DFT results

Sb4Se4BrCl3 (space group P3m1, trigonal), -2.4% axial strain in the [1-100] direction by HSE06+D3(BJ) -> computed band gap Eg 1.47 eV
BiInRb2BrCl5 (space group P1, triclinic) by CAM-B3LYP -> computed band gap Eg 5.65 eV